formula  space group  case  theory  result
epsilon-Bi2O3  Pccn  N on O's site, site 8e at 0.13 0.06 0.83  r²SCAN with HSE06 band edges  (3+/2+) CTL above the VBM 1.28 eV; (3+/2+) CTL below the CBM 1.99 eV
HgBeTe2  I-42d  Te on Hg's site  DD-RSH-CAM  (-/2-) CTL above the VBM 1.57 eV; (-/2-) CTL below the CBM 0.56 eV
AgSn2Sb3  Cc  (010) surface, ending in AgSnSb2 over Sn2Sb2  r²SCAN+rVV10  Δz of surface Ag (positive away from the slab center) -0.56 Å; Δz of surface Sn (positive away from the slab center) -0.59 Å; Δz of surface Sb (positive away from the slab center) 0.14 Å
(0 0 1) Nb1 O4 Zr1 surface  C2/m  outermost layer O, subsurface NbO2, from the bulk band edges  r²SCAN  conduction band minimum below the vacuum level 2.80 eV